Computed values

amorphous SiO2 with a surface OH density of 4.1 nm⁻², band of the symmetric C-H stretch of CH3 bonded to C (mixed with the symmetric C-H stretch of CH2 bonded to C and O; one mode per cell) at the reacting site after the step O-H* + SiMe3(OEt) → O-SiMe2(OEt)* + CH4, cell area 1.5 nm² / GGA-PBEsol (remark: not checked against measurements; one small patch, and a learned potential made the glass; the product may have lower forms) / infrared intensity (per cell, field normal to the surface) 3.8 km/mol
Si3N4 on the polar planes of Al0.25Ga0.75N, Si atom (bonded to 3 N at 1.75 to 1.85 Å and 2 Si at 2.28 to 2.48 Å; 1.3 Å from the defect's centre; 4.7 Å into the amorphous Si3N4 from the interface at the N face (000-1) of Al0.25Ga0.75N) at an N vacancy (charge -1; 5.3 Å into the amorphous Si3N4 from the interface at the N face (000-1) of Al0.25Ga0.75N) in a stack / PBEsol ΔSCF on HSE06 geometries (remark: atoms' shifts narrowly missed their lab check; one small model of the interface; the frozen core made Si's shifts 12% too large in test molecules) / core-level Si 2p binding-energy shift (relative to the mean line inside the amorphous Si3N4 without the defect) -1.77 eV / initial-state part of the Si 2p shift (relative to the mean line inside the amorphous Si3N4 without the defect) -1.34 eV / final-state (screening) part of the Si 2p shift (relative to the mean line inside the amorphous Si3N4 without the defect) -0.43 eV
amorphous InGaZnO4 quenched at 3 K/ps, O atom (neighbours Ga at 1.90 Å (which has 4 O), Ga at 1.91 Å (4 O), In at 2.31 Å (7 O), In at 2.63 Å (5 O); 2.82 Å from the defect) at an O vacancy holding two H (charge 0; as two H on metals; the missing O was bonded to 2 In and 2 Zn; nearest metals In at 2.0 Å, Zn at 2.0 Å, Zn at 2.2 Å, In at 2.7 Å and Ga at 3.3 Å) / HSE06 on r2SCAN geometries (remark: such values missed their lab check; a learned potential made the glass; the sign means little, as η is near 1) / quadrupole coupling C_Q of ¹⁷O 3.56 MHz / field-gradient asymmetry η 0.95
amorphous Ga-Zn oxide (Ga:Zn = 1:2), Zn atom (bonded to 4 O; 2.83 Å from the defect) at interstitial H (charge -1; as a hydroxyl; nearest metals Ga at 2.4 Å, Ga at 2.6 Å, Zn at 2.6 Å, Zn at 2.8 Å and Zn at 3.0 Å) / r²SCAN (remark: such values missed their lab check; a learned potential made the glass; metals trap two of the electrons, and in HSE06 such forms are almost never as stable as charge +1) / quadrupole coupling C_Q of ⁶⁷Zn -16.7 MHz / field-gradient asymmetry η 0.12
nickel disilicide (NiSi2) [Fm-3m, no. 225], Sb atom occupying a Si lattice site / r²SCAN / Bader charge of Sb 0.29 e / magnetic moment of Sb 0 μB / relaxation volume 14.3 Å³ / shortest Sb-Ni distance 2.46 Å / shortest Sb-Si distance 2.79 Å
iridium dioxide (IrO2) [P42/mnm, no. 136], vacancy-assisted Na migration, replacing iridium, with an iridium-site vacancy as its partner / RPBE on r2SCAN geometries (remark: not checked against measurements; a structure wasn't relaxed in its final electronic state; a saddle isn't fully relaxed; activation energies built on it missed their lab check) / migration barrier (along [1-10]) 3.55 eV / upper bound on the migration barrier (within the (1-10) plane) 3.88 eV / upper bound on the migration barrier (in all three dimensions) 4.20 eV / top of the highest hop in which the guest moves (above the lowest guest-vacancy pair) 1.51 eV
vapor-phase oxidative addition (OA) step Co(CO)3 + CH4 → CoH(CH3)(CO)3 / ωB97M-V//ωB97X-D3(BJ) (remark: this method missed its lab check on activation energies) / activation enthalpy at 298 K (from separated reactants, doublet path) 84.5 kJ/mol
hydrogen-terminated silicon (111) surface (one H per topmost atom) after uptake of 3.5 HCl per square nanometer, recoil ejection of SiH3 from the surface, SiH3 group with 1 Si–Si back-bond and its Si at 0.89 Å below the outermost atom, launched as a whole with 3.985 eV along the outward normal, 1.15 nm² surface cell, T = 0 K, single trajectory / r2SCAN molecular dynamics / gain in potential energy (at 10.48 fs) 0.67 eV / gain in potential energy (at 23.16 fs) 1.60 eV / gain in potential energy (at 38.56 fs) 2.34 eV / gain in potential energy (at 60.56 fs) 2.99 eV / gain in potential energy (at 91.36 fs) 3.57 eV